Computed values

| formula | system | theory | remark | result |
|---|---|---|---|---|
| substrate-free HfO₂ film with a thickness of 6 cation layers, cut parallel to the (001) plane of the polar Pca21 crystal | polar axis c, with 1 H2O taken up on each face per 26 Å² cell, faces named by its polarization as cut | r2SCAN+rVV10 | this method missed its lab check; the film left that phase as it relaxed, and what it became depends on the search; rough, as the bare film leaves this phase | energy of adsorption on the initially bare film, per H₂O (negative when energetically favoured) -1.497 eV |
| α-cristobalite SiO2(101) with 4.9 single silanols per nm² | C atom (in C6H16HfN2; bonded to 3 H and N; one of 2 alike) of the adsorbed product of the step O-Hf(NEtMe)3* + H → O-Hf(NEtMe)2* + HNEtMe (earlier: Hf(NEtMe)4 binds at O-H and loses NEtMe as HNEtMe), coverage 0.61 per nm² | PBEsol ΔSCF on r2SCAN+rVV10 geometries | not checked against measurements; the product may have lower forms | XPS chemical shift of C 1s referenced to C bonded to 3 H and one N in TEMAHf vapor 0.18 eV |
| single ruthenium adatom at a B step with a triangular microfacet on Ru(0001), with Cu in every third edge site | - | transition-state theory on RPBE with PBEsol's prefactor | the same calculation in r2SCAN+rVV10 missed its lab check on barriers; functionals disagree on its spin; the added element's arrangement is assumed; the prefactor is assumed, and may be tenfold off | step-edge exchange rate per path for adatom descent at 25 °C 9.9e+07 s⁻¹; step-edge exchange rate per path for adatom descent at 100 °C 8e+08 s⁻¹; step-edge exchange rate per path for adatom descent at 250 °C 8.8e+09 s⁻¹; step-edge exchange rate per path for adatom descent at 400 °C 3.3e+10 s⁻¹ |
| low-density non-crystalline InGaZnO₄ (mass density 5.24 g/cm³) | O atom (bonded to 4 In; 3.81 Å from the defect) at an O vacancy holding one H (charge -1; as H on metal; the missing O was bonded to 1 In and 2 Zn; nearest metals Zn at 1.9 Å, In at 2.4 Å, Zn at 2.8 Å, Ga at 3.2 Å and Ga at 3.4 Å) | LAK on r2SCAN geometries | such values missed their lab check; a learned potential made the glass; metals trap two of the electrons, and in HSE06 such forms are almost never as stable as charge +1; the sign means little, as η is near 1 | ¹⁷O NMR quadrupolar coupling parameter C_Q 2.30 MHz |
| AlMe2Cl adsorbed on bare W(110) | coverage 0.88 per nm², intact | rev-vdW-DF2 | at best metastable, as a reacted form is lower in r2SCAN+rVV10 | shortest bond from adsorbate Cl to surface W 2.54 Å |
| amorphous oxide with a metal composition of In:Ga:Zn = 2:2:1 | O atom (bonded to 1 In, 1 Ga and 1 Zn at 1.84 to 2.17 Å), defect-free, quenched sample 3 | HSE06 on r2SCAN geometries | such values missed their lab check; a learned potential made the glass; the sign means little, as η is near 1 | ¹⁷O NMR quadrupolar coupling parameter C_Q 3.79 MHz |
| α-Al₂O₃ | Co interstitial defect (Coᵢ), net spin 2 μB at charge +1 and 1 μB at charge 0 | DFT (r2SCAN) | one charge is never the lowest (negative U); from an extrapolated curve; such barriers missed their lab check, and real ones can be far lower | Eb,n (classical, CC diagram, q = +1 before capture) 0.38 eV; Marcus barrier height for electron trapping at the defect with charge +1 0.35 eV; activation barrier for capture of a hole at charge 0, Marcus model 1.58 eV |
| H/Si(110) surface, H-covered everywhere but the reaction site | reaction F* + H* → HF(g) (recombinative desorption) at two bonded surface atoms (Si-F and Si-H), 1.25 nm² cell | HSE06-D3(BJ)//r2SCAN+rVV10 with a CCSD(T) cluster correction | r2SCAN+rVV10 missed its lab check on barriers | activation energy Ea 3.24 eV; reverse reaction barrier relative to the adsorbed product state 0.22 eV; overall kinetic barrier for reaction and desorption (largest cumulative climb between any state and a later one) 3.24 eV |
| reaction Mo(CH2CHCH2)Cp(CO)2* + O* → Mo(cyclo[CCHCHCHCH])(CH2CHCH2)(CO)2* + OH* on Mo(111) | - | r2SCAN+rVV10//rev-vdW-DF2 | the same calculation in rev-vdW-DF2 missed its lab check; a lower minimum lies just before the saddle | activation barrier with respect to the separately adsorbed reactants 0.50 eV |
| bare Cu(111) slab | surface Cu atom (bonded to 2 H and 9 Cu; 0.1 Å above the adsorbate-free surface's top heavy atom; one of 2 alike) beside reacted H2 (split into 2 × H (on Cu)), coverage 1.14 per nm² | r2SCAN on r2SCAN+rVV10 geometries | other products may be lower | ground-state q_Bader(Cu) 0.15 e; Bader charge of Cu with the core hole (hole charge included) 0.64 e |
| Mn-segregated Cu(111)/W(110) coincidence interface | one solute atom per 1.11 nm², matched at 10:8 surface cells, rotated by 5.3°, W strained by -0.3% and -2.3% | DFT (r2SCAN) | not checked against measurements; an idealized interface, with no sites tried inside the W; the conductor would break within itself first | segregation energy E_seg^surf for the W free surface exposed by fracture, measured from a substitutional bulk Cu site (< 0 if bound) -0.09 eV |
| the bcc Nb(110) / fcc Cu(111) junction | listed from the bottom up, matched at 10:14 surface cells, strained by up to 1.6%, each crystal's close-packed rows turned from the last one's by 9° | PBEsol + Landauer transport | the same calculation in r2SCAN missed its lab check; an idealized interface | areal resistance 0.687 fΩ m²; mean probability of electron backscattering into the lower Nb for incidence from that side 62.1 %; average electron reflection coefficient, incident from the top Cu 36.0 %; conductance per area from the Landauer formula 0.7138 ×10¹⁵ S/m² |